First-principles data

- intermetallic LaYBi (space group I4/mmm), (100) surface, 8.9 Å thick film: PBEsol DOS within ~0.2 eV of EF 1.289 states/eV per atom
- intermetallic SrMgGa4 (space group P-6m2), (11-20) surface, 4.4 Å thick film: r2SCAN+D3(BJ) (remark: doubtful) DOS within ~0.2 eV of EF 0.563 states/eV per atom
- Ni2CuAl4 (space group R-3m), (10-11) surface, 10.4 Å film: r2SCAN-L DOS within ~0.2 eV of EF 0.474 states/eV per atom
- Ag3SiTe4 (space group I-42m), (100) surface, 6.2 Å film: HSE06 DOS within ~0.2 eV of EF 0.520 states/eV per atom
- AlB2-type GdB2, (11-20) surface, 8.2 Å thick film: PBEsol+U DOS within ~0.2 eV of EF 0.422 states/eV per atom, spin polarisation near the Fermi level -20.35 %, largest atomic spin magnetic moment 6.948 Bohr magnetons
- calcium yttrium oxide CaY2O2 (space group I4/mmm), (100) surface, 7.8 Å thick film: r2SCAN+D3(BJ) (remark: doubtful) DOS within ~0.2 eV of EF 0.627 states/eV per atom
- intermetallic W2Mo3 (space group I4/mmm), (110) surface, 8.9 Å thick film: MVS DOS within ~0.2 eV of EF 0.712 states/eV per atom
- zirconium iridium arsenide ZrIrAs (space group P-6m2), (11-20) surface, 6.5 Å thick film: r²SCAN DOS within ~0.2 eV of EF 0.509 states/eV per atom
- EuPd3, (111) film, about 7 Å thick, with La for the outermost Eu: HSE06 DOS within ~0.2 eV of EF 0.449 states/eV per atom, spin polarisation near the Fermi level 28.87 %, largest atomic spin magnetic moment 6.221 Bohr magnetons
- intermetallic Sc2Ni2Zn (space group Immm), (010) surface, 7.7 Å thick film: HSE06 DOS within ~0.2 eV of EF 0.593 states/eV per atom
- 1T-PdSe2 (space group P-3m1): r2SCAN+rVV10 DOS within ~0.2 eV of EF 0.378 states/eV per atom, Fermi-surface average of vF 4.991 10⁵ m/s
- titanium niobium carbide TiNbC (space group R3m), (11-20) surface, 6.2 Å thick film: r²SCAN DOS within ~0.2 eV of EF 0.875 states/eV per atom
- intermetallic TaMo (space group C2/m), (010) surface, 6.8 Å thick film: r²SCAN DOS within ~0.2 eV of EF 0.970 states/eV per atom
- intermetallic TiNb (space group P4/nmm), (100) surface, 13.0 Å thick film: r²SCAN DOS within ~0.2 eV of EF 1.436 states/eV per atom
- SrPtAs, (11-20) film, about 11 Å thick (on the ordered crystal's own axes), with Ca for the outermost Sr: HSE06 DOS within ~0.2 eV of EF 0.307 states/eV per atom
- hafnium tantalum molybdenum silicide Hf2TaMoSi2 (space group Pmc2_1), (110) surface, 9.7 Å thick film: HISS DOS within ~0.2 eV of EF 0.389 states/eV per atom
- intermetallic FeCo7 (space group P-6m2), (11-20) surface, 3.7 Å thick film: PBEsol DOS within ~0.2 eV of EF 1.180 states/eV per atom, spin polarisation near the Fermi level -73.82 %, largest atomic spin magnetic moment 2.929 Bohr magnetons
- europium palladium phosphide EuPdP (space group P6_3/mmc), (11-20) surface, 4.1 Å thick film: PBEsol (remark: doubtful) DOS within ~0.2 eV of EF 2.120 states/eV per atom
- titanium tin tantalum sulfide TiSnTaS6 (space group Cm), 2D slab, 1L: r2SCAN+rVV10+SOC DOS within ~0.2 eV of EF 0.289 states/eV per atom
- Co2La2Ge2N (space group C2/m), (010) surface, 9.8 Å thick film: vdW-DF3-opt2 DOS within ~0.2 eV of EF 0.868 states/eV per atom
- AsP (space group C2/m), 2D slab, 5-layer: rVV10 DOS within ~0.2 eV of EF 0.111 states/eV per atom
- V4MoIr5 (space group P4/mmm), (101) surface, 10.8 Å film: r2SCAN+SOC DOS within ~0.2 eV of EF 0.876 states/eV per atom
- ZrTiB4 (space group P6/mmm): GAM DOS within ~0.2 eV of EF 0.118 states/eV per atom
- vanadium tungsten silicide V2WSi2 (space group P4/mbm), (100) surface, 9.7 Å thick film: PBEsol DOS within ~0.2 eV of EF 0.758 states/eV per atom
- ytterbium manganese germanide YbMn2Ge2 (space group I4/mmm), (100) surface, 3.9 Å thick film: PBEsol (remark: doubtful) DOS within ~0.2 eV of EF 1.264 states/eV per atom, spin polarisation near the Fermi level -23.52 %
- La2AsSb (space group P4/mmm), (110) surface, 15.7 Å thick film: HSE06 DOS within ~0.2 eV of EF 0.042 states/eV per atom
- PtAu3 (space group R-3m), (11-20) surface, 5.7 Å film: r2SCAN+SOC DOS within ~0.2 eV of EF 0.532 states/eV per atom
- cerium nickel phosphide CeNi2P2 (space group I4/mmm), (100) surface, 7.8 Å thick film: PBEsol+SOC DOS within ~0.2 eV of EF 1.617 states/eV per atom, largest atomic spin magnetic moment 0.655 Bohr magnetons, maximum absolute site-resolved orbital moment m_orb 0.733 Bohr magnetons
- hafnium telluride HfTe (space group P4/nmm), 2D slab, 2-layer: r²SCAN DOS within ~0.2 eV of EF 0.629 states/eV per atom
- D019 InNi3: PBEsol DOS within ~0.2 eV of EF 1.108 states/eV per atom, spin polarisation near the Fermi level -39.37 %, largest atomic spin magnetic moment 0.180 Bohr magnetons
- intermetallic Ca3Pd2Au (space group Cmmm), (010) surface, 7.4 Å thick film: r²SCAN DOS within ~0.2 eV of EF 0.405 states/eV per atom
- beta-MoGe2 (space group I4/mmm), (100) surface, 4.9 Å film: HSE06 DOS within ~0.2 eV of EF 0.381 states/eV per atom